Relaxed structures from a DFT study of W on Si's site near the interface of pseudomorphic Si0.75Ge0.25 on Si(001)

They can include metastable forms and reference structures, such as a clean host or a free molecule. Learned potentials proposed many of the starting structures, and made any amorphous part.

A periodic cell (Ge30Si209W, charge -1, net moment 1 μB), relaxed in r2SCAN:
240
Lattice="12.174 0 0 0 12.174 0 0 0 32.9198" pbc="T T T"
Si 7.921 0.6 0.699
Si 11.57 1.855 0.7
Si 3.044 3.032 0.718
Si 6.688 4.287 0.701
Ge 10.351 5.48 0.728
Si 1.835 6.685 0.717
Si 5.477 7.925 0.717
Ge 9.127 9.137 0.725
Ge 0.634 10.31 0.699
Si 4.276 11.564 0.722
Ge 0.025 0.029 2.098
Si 3.671 1.216 2.089
Ge 7.323 2.446 2.098
Si 10.982 3.636 2.116
Si 2.419 4.853 2.072
Si 6.12 6.11 2.071
Si 9.766 7.318 2.138
Si 1.242 8.483 2.119
Si 4.868 9.74 2.1
Si 8.483 10.982 2.102
Si 1.877 0.613 3.479
Si 5.481 1.799 3.476
Si 9.181 3.033 3.493
Si 0.617 4.278 3.473
Ge 4.262 5.498 3.453
Si 7.929 6.713 3.457
Si 11.599 7.907 3.5
Si 3.051 9.138 3.482
Si 6.682 10.354 3.478
Ge 10.322 11.572 3.511
Si 7.316 8.521 4.813
Si 2.479 10.979 4.842
Si 6.099 0.006 4.859
Si 9.746 1.248 4.911
Ge 1.232 2.439 4.884
Ge 4.885 3.629 4.893
Ge 8.562 4.882 4.876
Si 0.027 6.082 4.873
Si 3.629 7.322 4.858
Si 11.001 9.729 4.859
Si 7.908 0.643 6.231
Si 1.843 6.687 6.246
Ge 5.497 7.887 6.225
Ge 9.162 9.085 6.223
Si 4.269 11.619 6.224
Si 11.563 1.832 6.292
Si 3.048 3.058 6.307
Si 6.729 4.258 6.274
Si 10.417 5.465 6.28
Ge 0.646 10.398 6.269
Si 3.671 1.233 7.646
Si 7.332 2.443 7.625
Si 6.098 6.052 7.641
Si 9.759 7.254 7.641
Si 1.226 8.506 7.602
Ge 4.887 9.786 7.621
Ge 8.564 10.985 7.628
Si 0.051 0.074 7.706
Si 11.014 3.652 7.671
Si 2.453 4.885 7.655
Si 5.504 1.856 8.981
Si 9.164 3.026 8.989
Si 4.289 5.445 9.019
Si 7.932 6.647 8.977
Ge 11.594 7.905 9.04
Ge 3.013 9.132 9.028
Si 6.729 10.355 9.004
Si 10.404 11.588 9.041
Si 1.879 0.718 9.094
Si 0.659 4.279 9.065
Si 8.541 4.838 10.34
Ge 6.146 0.031 10.375
Si 9.782 1.232 10.384
Si 4.907 3.631 10.397
Ge 7.314 8.496 10.373
Si 10.964 9.762 10.419
Si 2.392 10.996 10.386
Si 1.397 2.583 10.537
Si 0.096 6.092 10.453
Ge 3.633 7.248 10.45
Si 6.748 4.248 11.712
Ge 10.353 5.5 11.728
Si 7.986 0.63 11.785
Ge 11.639 1.861 11.765
Si 5.502 7.835 11.777
Si 9.134 9.153 11.77
Si 0.593 10.4 11.784
Ge 4.245 11.579 11.754
Si 1.86 6.592 11.911
Si 3.233 3.267 12.018
Si 1.214 8.535 13.046
Si 3.657 1.242 13.142
Si 7.344 2.45 13.116
Si 5.931 5.954 13.104
Si 9.617 7.293 13.106
Ge 4.879 9.685 13.144
Si 8.532 10.961 13.147
Si 0.013 0.012 13.175
Ge 11.027 3.709 13.218
Si 3.814 5.019 13.906
Si 1.844 0.611 14.509
Ge 5.514 1.776 14.531
Si 9.122 3.072 14.518
Si 0.762 4.354 14.509
W 1.925 6.534 14.468
Si 7.782 6.637 14.471
Ge 11.463 7.945 14.473
Si 3.02 9.137 14.529
Si 6.718 10.331 14.526
Si 10.352 11.561 14.508
Si 4.749 3.691 15.732
Ge 9.7 1.216 15.899
Ge 1.21 2.462 15.888
Si 8.45 4.866 15.867
Si 3.656 7.342 15.902
Si 7.293 8.483 15.855
Si 10.94 9.774 15.911
Si 2.407 10.958 15.875
Si 6.09 12.108 15.916
Ge 12.021 6.071 15.983
Si 3.071 3.04 17.249
Si 6.582 4.261 17.163
Si 9.104 9.112 17.24
Si 4.234 11.544 17.246
Si 7.865 0.58 17.293
Si 11.546 1.823 17.279
Si 10.198 5.442 17.336
Si 1.821 6.689 17.265
Si 5.488 7.884 17.253
Si 0.597 10.356 17.26
Si 3.64 1.208 18.611
Si 7.232 2.45 18.576
Si 10.922 3.627 18.648
Si 2.418 4.851 18.604
Si 6.057 6.049 18.612
Si 9.696 7.317 18.65
Si 1.192 8.518 18.612
Si 4.829 9.716 18.606
Si 8.495 10.928 18.629
Si 12.154 12.17 18.631
Si 1.813 0.605 19.98
Si 5.451 1.817 19.983
Si 9.067 3.031 19.968
Si 0.592 4.257 19.98
Si 4.227 5.469 19.982
Si 7.869 6.682 19.994
Si 11.546 7.908 19.986
Si 3.013 9.118 19.984
Si 6.661 10.322 19.978
Si 10.325 11.545 19.985
Si 9.699 1.205 21.334
Si 1.195 2.428 21.343
Si 4.843 3.645 21.346
Si 8.496 4.857 21.348
Si 12.156 6.08 21.345
Si 3.629 7.296 21.348
Si 2.417 10.951 21.344
Si 6.065 12.16 21.339
Si 7.268 8.509 21.356
Si 10.935 9.728 21.355
Si 7.889 0.591 22.709
Si 11.535 1.818 22.696
Si 3.019 3.038 22.71
Si 6.671 4.251 22.712
Si 10.329 5.467 22.705
Si 1.806 6.689 22.712
Si 5.448 7.905 22.72
Si 9.106 9.118 22.711
Si 0.591 10.341 22.71
Si 4.241 11.56 22.709
Si 3.634 1.213 24.072
Si 7.286 2.423 24.07
Si 10.94 3.643 24.07
Si 2.417 4.864 24.075
Si 6.069 6.078 24.077
Si 9.722 7.293 24.072
Si 1.201 8.517 24.075
Si 4.85 9.736 24.077
Si 8.504 10.945 24.077
Si 12.152 12.171 24.068
Si 1.807 0.607 25.433
Si 5.462 1.819 25.436
Si 9.114 3.033 25.434
Si 0.592 4.255 25.437
Si 4.244 5.471 25.439
Si 7.899 6.686 25.438
Si 11.549 7.906 25.437
Si 3.027 9.128 25.439
Si 6.679 10.34 25.44
Si 10.333 11.559 25.438
Si 9.729 1.213 26.803
Si 1.207 2.433 26.802
Si 4.859 3.646 26.801
Si 8.509 4.859 26.801
Si 12.162 6.082 26.802
Si 3.641 7.301 26.799
Si 7.296 8.515 26.801
Si 10.947 9.734 26.802
Si 2.422 10.957 26.799
Si 6.074 12.169 26.802
Si 7.901 0.605 28.166
Si 11.558 1.825 28.168
Si 3.037 3.041 28.165
Si 6.684 4.253 28.167
Si 10.336 5.47 28.164
Si 1.818 6.694 28.163
Si 5.471 7.906 28.16
Si 9.122 9.128 28.166
Si 0.601 10.345 28.164
Si 4.249 11.564 28.166
Si 0.001 -0.001 29.528
Si 3.649 1.219 29.533
Si 7.296 2.43 29.534
Si 10.953 3.651 29.537
Si 2.434 4.871 29.527
Si 6.077 6.081 29.528
Si 9.73 7.298 29.525
Si 1.218 8.522 29.528
Si 4.869 9.733 29.521
Si 8.518 10.957 29.531
Si 1.827 0.607 30.895
Si 5.473 1.825 30.905
Si 9.124 3.039 30.897
Si 0.614 4.263 30.893
Si 4.255 5.478 30.901
Si 7.902 6.695 30.887
Si 11.562 7.907 30.88
Si 3.053 9.123 30.891
Si 6.69 10.348 30.891
Si 10.349 11.572 30.889
Si 8.501 4.869 32.248
Si 7.28 8.516 32.249
Si 10.956 9.736 32.227
Si 2.477 10.959 32.245
Si 9.746 1.219 32.266
Si 1.224 2.438 32.259
Si 4.863 3.654 32.27
Si 0.022 6.098 32.252
Si 3.655 7.304 32.273
Si 6.091 12.171 32.265

A periodic cell (Ge30Si209W, charge -2), relaxed in r2SCAN:
240
Lattice="12.174 0 0 0 12.174 0 0 0 32.9198" pbc="T T T"
Si 7.907 0.597 0.692
Si 11.556 1.849 0.7
Si 3.03 3.03 0.719
Si 6.674 4.285 0.695
Ge 10.335 5.469 0.723
Si 1.821 6.68 0.716
Si 5.463 7.924 0.712
Ge 9.115 9.132 0.718
Ge 0.622 10.305 0.698
Si 4.261 11.564 0.723
Ge 0.001 0.019 2.097
Si 3.646 1.213 2.092
Ge 7.3 2.441 2.09
Si 10.954 3.624 2.117
Si 2.394 4.846 2.073
Si 6.094 6.105 2.064
Si 9.738 7.304 2.126
Si 1.216 8.473 2.116
Si 4.846 9.735 2.095
Si 8.46 10.975 2.093
Ge 4.237 5.492 3.45
Si 7.898 6.705 3.448
Si 1.847 0.608 3.481
Si 5.459 1.795 3.47
Si 9.147 3.02 3.494
Si 0.586 4.27 3.472
Si 11.563 7.888 3.488
Si 3.026 9.128 3.473
Si 6.66 10.348 3.47
Ge 10.292 11.561 3.505
Si 6.077 -0.001 4.847
Si 7.279 8.51 4.805
Si 10.946 9.701 4.841
Si 2.447 10.964 4.832
Si 9.7 1.227 4.912
Ge 1.182 2.43 4.888
Ge 4.854 3.62 4.888
Ge 8.514 4.872 4.867
Si 12.155 6.07 4.872
Si 3.597 7.314 4.854
Si 7.872 0.616 6.249
Si 1.802 6.677 6.234
Ge 5.465 7.875 6.222
Ge 9.112 9.071 6.228
Ge 0.593 10.365 6.226
Si 4.247 11.605 6.2
Si 11.502 1.827 6.298
Si 3.01 3.042 6.293
Si 6.691 4.244 6.278
Si 10.356 5.461 6.275
Si 3.635 1.207 7.618
Si 7.293 2.425 7.631
Si 2.408 4.87 7.632
Si 6.059 6.04 7.646
Si 1.177 8.497 7.583
Ge 4.868 9.785 7.607
Si 12.15 0.021 7.654
Si 10.91 3.651 7.677
Si 9.69 7.239 7.651
Ge 8.501 10.947 7.662
Si 1.814 0.624 8.995
Si 5.464 1.824 8.965
Si 0.588 4.261 9.009
Si 4.237 5.433 9.002
Si 7.872 6.632 9.019
Ge 11.533 7.91 9.015
Ge 2.977 9.155 8.979
Si 10.354 11.575 9.041
Si 9.069 3.047 9.058
Si 6.672 10.302 9.065
Ge 6.1 0.014 10.389
Si 9.717 1.216 10.392
Si 1.24 2.448 10.363
Si 4.86 3.602 10.357
Si 12.172 6.066 10.396
Ge 3.619 7.293 10.377
Si 10.921 9.755 10.422
Si 2.358 10.981 10.379
Si 8.377 4.843 10.451
Ge 7.22 8.424 10.473
Si 3.043 3.062 11.736
Ge 10.295 5.479 11.743
Si 7.934 0.635 11.8
Ge 11.591 1.803 11.76
Si 1.805 6.652 11.775
Si 9.091 9.158 11.785
Si 0.588 10.325 11.776
Ge 4.205 11.569 11.772
Si 6.525 4.303 11.867
Si 5.381 7.726 11.916
Si 3.634 1.26 13.139
Si 7.33 2.479 13.12
Si 2.807 4.98 13.09
Si 9.691 7.333 13.122
Si 1.239 8.504 13.12
Ge 11.079 3.696 13.207
Ge 4.85 9.686 13.172
Si 8.507 10.974 13.165
Si 0.023 12.133 13.165
Si 5.302 5.8 13.394
Si 1.855 0.58 14.514
Ge 5.49 1.889 14.541
Si 9.138 3.091 14.517
Si 0.892 4.338 14.461
Si 7.949 6.73 14.547
Ge 11.551 7.924 14.521
Si 6.693 10.361 14.544
Si 10.358 11.549 14.511
Si 3.028 9.059 14.57
W 6.019 6.073 15.775
Si 3.75 7.229 15.838
Si 6.081 0.005 15.901
Ge 9.742 1.231 15.887
Ge 1.29 2.459 15.888
Si 4.92 3.805 15.855
Si 8.523 4.864 15.894
Ge 0.079 6.053 15.917
Si 7.294 8.555 15.901
Si 10.944 9.764 15.919
Si 2.446 10.925 15.883
Si 3.159 3.098 17.244
Si 7.898 0.602 17.279
Si 11.594 1.855 17.272
Si 6.71 4.185 17.318
Si 10.35 5.456 17.261
Si 1.943 6.719 17.255
Si 5.421 8.003 17.291
Si 9.122 9.133 17.272
Si 0.62 10.36 17.26
Si 4.263 11.561 17.259
Si 0.028 0.02 18.621
Si 3.684 1.244 18.603
Si 10.976 3.66 18.643
Si 2.46 4.877 18.62
Si 6.082 6.092 18.629
Si 9.774 7.305 18.608
Si 1.259 8.525 18.607
Si 8.543 10.963 18.641
Si 7.355 2.421 18.68
Si 4.903 9.784 18.681
Si 1.859 0.63 19.976
Si 5.494 1.832 19.999
Si 9.175 3.043 20.022
Si 0.639 4.273 19.983
Si 4.271 5.486 19.978
Si 7.935 6.704 19.951
Si 11.599 7.918 19.968
Si 3.058 9.144 19.999
Si 6.734 10.373 20.025
Si 10.377 11.581 19.988
Si 1.24 2.446 21.35
Si 4.883 3.666 21.348
Si 8.534 4.885 21.341
Si 0.02 6.096 21.346
Si 3.667 7.309 21.35
Si 7.327 8.517 21.343
Si 10.979 9.74 21.339
Si 2.451 10.975 21.35
Si 6.112 0.021 21.374
Si 9.775 1.217 21.375
Si 7.938 0.623 22.73
Si 11.597 1.833 22.726
Si 3.062 3.052 22.716
Si 6.711 4.27 22.709
Si 10.363 5.49 22.707
Si 1.841 6.705 22.714
Si 5.496 7.916 22.707
Si 9.151 9.133 22.708
Si 0.624 10.357 22.711
Si 4.277 11.573 22.718
Si 0.017 0.003 24.083
Si 3.664 1.224 24.079
Si 7.322 2.449 24.082
Si 10.97 3.663 24.076
Si 2.445 4.876 24.076
Si 6.098 6.091 24.076
Si 9.756 7.31 24.077
Si 1.228 8.528 24.075
Si 4.884 9.741 24.073
Si 8.536 10.957 24.078
Si 1.84 0.613 25.444
Si 5.491 1.831 25.439
Si 9.145 3.053 25.444
Si 0.619 4.27 25.44
Si 4.271 5.482 25.437
Si 7.926 6.7 25.437
Si 11.577 7.92 25.441
Si 3.055 9.135 25.436
Si 6.707 10.35 25.439
Si 10.36 11.57 25.443
Si 6.093 0.002 26.801
Si 9.747 1.222 26.806
Si 1.223 2.441 26.804
Si 4.876 3.654 26.8
Si 8.528 4.873 26.805
Si 0.006 6.092 26.807
Si 3.658 7.307 26.799
Si 7.313 8.522 26.801
Si 10.964 9.742 26.806
Si 2.445 10.959 26.803
Si 7.915 0.611 28.165
Si 11.572 1.832 28.169
Si 3.05 3.047 28.166
Si 6.698 4.261 28.166
Si 10.351 5.479 28.168
Si 1.833 6.701 28.166
Si 5.484 7.912 28.159
Si 9.135 9.134 28.167
Si 0.617 10.35 28.166
Si 4.266 11.568 28.168
Si 0.006 0.002 29.527
Si 3.652 1.221 29.532
Si 7.299 2.432 29.531
Si 10.957 3.654 29.536
Si 2.438 4.873 29.527
Si 6.079 6.084 29.527
Si 9.735 7.303 29.526
Si 1.222 8.524 29.53
Si 4.874 9.735 29.522
Si 8.521 10.96 29.531
Si 1.827 0.609 30.896
Si 5.473 1.828 30.902
Si 9.123 3.039 30.893
Si 0.615 4.263 30.893
Si 4.255 5.48 30.9
Si 7.902 6.696 30.885
Si 11.563 7.907 30.881
Si 3.053 9.125 30.891
Si 6.69 10.35 30.89
Si 10.351 11.572 30.886
Si 8.49 4.864 32.241
Si 7.27 8.514 32.245
Si 10.949 9.733 32.225
Si 2.468 10.958 32.245
Si 9.737 1.216 32.262
Si 1.214 2.435 32.26
Si 4.851 3.652 32.268
Si 0.012 6.093 32.251
Si 3.643 7.302 32.271
Si 6.079 12.17 32.262

A periodic cell (Ge30Si209W, charge -4), relaxed in r2SCAN:
240
Lattice="12.174 0 0 0 12.174 0 0 0 32.9198" pbc="T T T"
Si 7.92 0.591 0.699
Si 11.566 1.85 0.704
Si 3.041 3.025 0.721
Si 6.682 4.28 0.698
Ge 10.345 5.467 0.728
Si 1.831 6.679 0.719
Si 5.473 7.92 0.715
Ge 9.125 9.129 0.723
Ge 0.632 10.303 0.702
Si 4.272 11.559 0.725
Ge 0.017 0.019 2.104
Si 3.663 1.206 2.095
Ge 7.313 2.434 2.097
Si 10.969 3.621 2.124
Si 2.407 4.842 2.073
Si 6.108 6.1 2.066
Si 9.752 7.302 2.136
Si 1.233 8.471 2.124
Si 4.86 9.73 2.1
Si 8.478 10.969 2.105
Si 1.872 0.596 3.486
Si 5.474 1.782 3.479
Si 9.166 3.01 3.501
Si 0.606 4.264 3.476
Ge 4.252 5.483 3.452
Si 7.913 6.696 3.453
Si 11.584 7.88 3.496
Si 3.046 9.122 3.483
Si 6.677 10.336 3.48
Ge 10.314 11.551 3.52
Si 7.301 8.497 4.813
Si 2.475 10.956 4.846
Si 9.721 1.22 4.923
Ge 1.216 2.421 4.887
Ge 4.873 3.611 4.895
Ge 8.534 4.862 4.874
Si 0.008 6.063 4.88
Si 3.616 7.303 4.86
Si 10.983 9.691 4.856
Si 6.091 12.158 4.861
Si 1.831 6.662 6.25
Ge 5.485 7.86 6.231
Ge 9.143 9.055 6.229
Si 4.269 11.592 6.23
Si 7.888 0.602 6.259
Si 11.542 1.807 6.292
Si 3.037 3.033 6.308
Si 6.71 4.233 6.288
Si 10.384 5.447 6.277
Ge 0.637 10.34 6.253
Si 3.665 1.206 7.642
Si 7.307 2.414 7.641
Si 1.227 8.469 7.621
Ge 4.884 9.756 7.633
Si 0.014 0.007 7.661
Si 10.967 3.632 7.661
Si 2.441 4.859 7.653
Si 6.079 6.027 7.656
Si 9.727 7.226 7.654
Ge 8.527 10.926 7.665
Si 1.843 0.617 9.016
Si 5.484 1.833 9.007
Si 9.133 3.008 9.013
Si 0.622 4.247 9.026
Si 4.269 5.417 9.033
Si 7.902 6.626 9.006
Ge 11.572 7.876 9.036
Si 10.389 11.543 9.034
Ge 3.027 9.098 9.052
Si 6.699 10.28 9.07
Si 9.752 1.184 10.369
Si 1.281 2.447 10.39
Si 4.877 3.614 10.428
Si 8.488 4.819 10.372
Si 0.059 6.046 10.434
Si 10.954 9.731 10.424
Si 2.39 10.965 10.389
Ge 6.122 12.166 10.392
Ge 3.666 7.22 10.487
Ge 7.254 8.404 10.486
Ge 10.326 5.491 11.743
Si 7.976 0.591 11.781
Ge 11.605 1.779 11.751
Si 3.046 3.071 11.819
Si 6.709 4.236 11.789
Si 9.129 9.13 11.788
Si 0.617 10.312 11.774
Ge 4.234 11.539 11.786
Si 1.837 6.587 11.881
Si 5.472 7.677 11.991
Si 3.643 1.231 13.143
Si 7.331 2.402 13.103
Si 9.7 7.322 13.144
Si 1.276 8.503 13.119
Ge 10.913 3.626 13.184
Ge 4.874 9.655 13.205
Si 8.531 10.946 13.157
Si 0.024 12.111 13.159
Si 2.582 4.854 13.288
Si 6.016 5.795 13.436
Si 0.632 4.26 14.438
Si 1.852 0.558 14.492
Ge 5.444 2.007 14.515
Si 9.057 3.074 14.547
Si 7.912 6.697 14.527
Ge 11.569 7.972 14.476
Si 10.356 11.558 14.513
Si 3.035 9.031 14.59
Si 6.71 10.394 14.551
Si 4.955 4.313 15.319
Si 6.057 0.077 15.873
Ge 9.706 1.227 15.901
Ge 1.22 2.38 15.887
W 2.622 4.866 15.857
Si 8.56 4.92 15.922
Ge 0.012 6.119 15.891
Si 3.697 7.168 15.853
Si 7.3 8.536 15.893
Si 10.949 9.776 15.916
Si 2.438 10.916 15.875
Si 6.618 4.359 17.108
Si 5.449 7.912 17.223
Si 4.26 11.56 17.227
Si 7.853 0.62 17.278
Si 11.546 1.849 17.292
Si 3.064 3.032 17.306
Si 10.371 5.476 17.293
Si 1.882 6.816 17.284
Si 9.124 9.143 17.258
Si 0.612 10.369 17.262
Si 7.243 2.52 18.528
Si 12.167 0.018 18.626
Si 3.69 1.21 18.607
Si 2.455 4.891 18.625
Si 6.097 6.114 18.59
Si 9.742 7.32 18.627
Si 4.873 9.74 18.593
Si 8.503 10.969 18.624
Si 10.954 3.667 18.653
Si 1.192 8.555 18.665
Si 9.079 3.078 19.945
Si 1.827 0.653 19.968
Si 5.492 1.868 19.971
Si 0.616 4.301 19.977
Si 4.273 5.52 19.958
Si 7.901 6.718 19.974
Si 11.542 7.939 20.011
Si 3.052 9.162 19.981
Si 6.68 10.363 19.981
Si 10.333 11.586 19.983
Si 6.093 0.03 21.333
Si 9.712 1.253 21.322
Si 1.214 2.472 21.337
Si 4.863 3.691 21.331
Si 8.51 4.894 21.338
Si 3.659 7.329 21.34
Si 7.298 8.541 21.346
Si 2.441 10.994 21.334
Si 12.167 6.109 21.354
Si 10.935 9.768 21.361
Si 7.911 0.629 22.708
Si 11.552 1.852 22.687
Si 3.043 3.071 22.7
Si 6.688 4.282 22.704
Si 10.338 5.494 22.708
Si 1.829 6.721 22.702
Si 5.475 7.937 22.712
Si 9.115 9.152 22.721
Si 0.609 10.378 22.698
Si 4.265 11.6 22.7
Si 12.163 0.027 24.06
Si 3.651 1.244 24.067
Si 7.3 2.455 24.069
Si 10.95 3.668 24.069
Si 2.432 4.892 24.068
Si 6.083 6.106 24.072
Si 9.731 7.32 24.074
Si 1.217 8.547 24.063
Si 4.87 9.768 24.066
Si 8.514 10.98 24.079
Si 1.82 0.631 25.426
Si 5.476 1.843 25.435
Si 9.127 3.056 25.435
Si 0.606 4.278 25.43
Si 4.258 5.494 25.434
Si 7.909 6.708 25.44
Si 11.564 7.931 25.43
Si 3.043 9.154 25.428
Si 6.69 10.369 25.44
Si 10.346 11.583 25.436
Si 6.082 0.017 26.803
Si 9.737 1.232 26.802
Si 1.215 2.453 26.797
Si 4.867 3.666 26.799
Si 8.517 4.878 26.801
Si 12.171 6.102 26.796
Si 3.649 7.323 26.792
Si 7.303 8.536 26.799
Si 10.954 9.754 26.797
Si 2.43 10.977 26.793
Si 7.91 0.619 28.165
Si 11.566 1.84 28.164
Si 3.044 3.055 28.163
Si 6.692 4.266 28.166
Si 10.346 5.484 28.161
Si 1.826 6.709 28.159
Si 5.477 7.92 28.159
Si 9.13 9.142 28.164
Si 0.609 10.36 28.159
Si 4.255 11.578 28.165
Si 0.003 0.01 29.525
Si 3.651 1.229 29.532
Si 7.299 2.438 29.534
Si 10.956 3.661 29.536
Si 2.435 4.881 29.524
Si 6.078 6.09 29.526
Si 9.733 7.307 29.523
Si 1.219 8.533 29.525
Si 4.869 9.744 29.52
Si 8.521 10.966 29.531
Si 1.828 0.612 30.896
Si 5.476 1.828 30.904
Si 9.126 3.043 30.896
Si 0.617 4.266 30.894
Si 4.257 5.481 30.9
Si 7.904 6.698 30.886
Si 11.564 7.909 30.88
Si 3.052 9.127 30.891
Si 6.692 10.352 30.89
Si 10.353 11.576 30.889
Si 8.495 4.866 32.244
Si 7.276 8.515 32.246
Si 10.955 9.735 32.224
Si 2.473 10.961 32.246
Si 9.744 1.219 32.265
Si 1.22 2.438 32.26
Si 4.857 3.652 32.269
Si 0.019 6.096 32.252
Si 3.65 7.304 32.272
Si 6.089 12.17 32.265
